DFT results

Task: estimate the r2SCAN result for tetragonal Zn$_{2}$Cu$_{4}$Y (100) (I4/mmm) (film 15.9 angstroms in thickness).
Answer: electron work function 4.17 eV

Q: What does r2SCAN give for rhombohedral CoMgLi$_{2}$F$_{6}$ (R3)?
A: The max. atomic spin moment m$_{s}$ is 2.691 Bohr magnetons.

Task: estimate the PET-MAD-S 1.6 (machine-learned potential) result for La4AgZn2Al (R-3m).
Answer: V/N 27.0 Å³/atom

Task: estimate the r2SCAN+D3(BJ)-ATM result for a Se-on-Br substitution in monoclinic Ba$_{2}$CN$_{2}$Br$_{2}$ (C2/m) (on 1 of 8 sublattice sites).
Answer: net spin magnetic moment per cell 1 Bohr magnetons and max. atomic spin moment m$_{s}$ 0.746 Bohr magnetons

Task: estimate the WC result for a Pb-on-Sn substitution (next to 10 Nb and 2 Ta) in orthorhombic Sn$_{3}$Nb$_{10}$Ta$_{2}$As (Pmmm) (on 1 of 6 sublattice sites).
Answer: N(E) within ~0.4 eV of E$_{F}$ 1.010 states/eV per atom

Q: What does r2SCAN give for hexagonal SnCu$_{3}$ (0001) (P6$_{3}$/mmc) (film 6.4 angstroms in thickness)?
A: The surface energy γ is 1.07 J/m².

Task: estimate the PBEsol result for the (110) surface of Co4Pt5Ni (P4/mmm) (3.8 Å film).
Answer: electron work function 5.33 eV

Q: What does r2SCAN give for monoclinic AlAg (100) (C2/m) (film 4.1 angstroms in thickness)?
A: The surface energy γ is 1.12 J/m².

Task: estimate the r2SCAN+SOC result for a Sn-on-Al substitution (next to 4 Rh and 4 Ru) in tetragonal Al$_{4}$RhRu$_{3}$ (P4/mmm) (on 1 of 16 sublattice sites).
Answer: energy of substitution 1.56 eV

Q: What does r2SCAN+D3(BJ)+SOC give for tetragonal SnPt$_{2}$MgSr (100) (I$\bar{4}$m2) (film 8.7 angstroms in thickness)?
A: The N(E) within ~0.2 eV of E$_{F}$ is 0.493 states/eV per atom.

Task: estimate the r2SCAN result for a Re-on-Al substitution in cubic Al$_{3}$Ti (on 1 of 24 sublattice sites).
Answer: N(E) within ~0.4 eV of E$_{F}$ 0.456 states/eV per atom

Task: estimate the PET-MAD-S 1.6 (machine-learned potential) result for Au2AlGaGe2Se8 (C2).
Answer: bulk modulus K 40 GPa

Task: estimate the r2SCAN result for hexagonal Mo$_{2}$HfN$_{3}$ (10$\bar{1}$0) (P6$_{3}$22) (film 13.0 angstroms in thickness).
Answer: average nearest-neighbor distance ⟨d$_{NN}$⟩ 2.137 Å, geometric slab thickness excluding atomic radii 11.70 Å and minimum nearest-neighbour distance 2.036 Å

Task: estimate the r2SCAN+rVV10 result for Zr substituting for Sc in RbScO2 (I-42d) (1 in 8).
Answer: calculated largest gap near E$_{F}$ 4.020 eV and calculated energy of the lowest unoccupied state relative to the highest occupied state 0.000 eV

Q: What does sX-LDA give for a 2D slab of Sb$_{2}$S$_{3}$?
A: The calculated largest gap near E$_{F}$ is 1.231 eV and the calculated energy of the lowest unoccupied state relative to the highest occupied state is 1.231 eV.

Q: What does r2SCAN give for a neutral vacancy on the S sublattice (site 2 of 2) in rhombohedral AcCsS$_{2}$ (R3m) (28-atom supercell)?
A: The net spin magnetic moment per cell is 0.000 Bohr magnetons and the max. atomic spin moment m$_{s}$ is 0.024 Bohr magnetons.

Q: What does EV93 give for Au substituting for P in Mg2PN3 (Cmc21) (25% Au)?
A: The net spin magnetic moment per cell is 1.999 Bohr magnetons and the max. atomic spin moment m$_{s}$ is 0.483 Bohr magnetons.

Task: estimate the r2SCAN+D3(BJ) result for tetragonal Hg$_{2}$Cd$_{3}$S$_{4}$Se (100) (I$\bar{4}$m2) (film 8.3 angstroms in thickness).
Answer: ionization potential 5.79 eV

Q: What does BLYP give for orthorhombic Li$_{3}$NaS$_{4}$ (C222)?
A: The electron band mass is 0.74 m_e.

Q: What does PBEsol give for Cu4Sn3Pb5 (P-43m) (remark: doubtful)?
A: The N(E) within ~0.4 eV of E$_{F}$ is 0.569 states/eV per atom and the ΔH$_{mix}$ relative to CuSn$_{2}$ (Fm$\bar{3}$m) and CuPb$_{2}$ (Fm$\bar{3}$m) is 11.71 meV per atom.

Task: estimate the BEEF-vdW result for neutral H in an interstitial position in triclinic AuAsTe (P$\bar{1}$) (30-atom supercell).
Answer: N(E) within ~0.4 eV of E$_{F}$ 0.334 states/eV per atom

Q: What does LDA give for monoclinic Rb$_{2}$TeBr$_{2}$Cl$_{2}$I$_{2}$ (C2/m)?
A: The formation energy per atom is -1.55 eV per atom.

Task: estimate the PBEsol result for tetragonal Sc$_{3}$BC$_{3}$ (110) (P4/mmm) (film 9.3 angstroms in thickness).
Answer: N(E) within ~0.2 eV of E$_{F}$ 0.266 states/eV per atom

Q: What does mBEEF give for trigonal BiHgRbBr$_{6}$ (11$\bar{2}$0) (P312) (film 11.0 angstroms in thickness)?
A: The calculated minimum direct energy gap is 3.151 eV.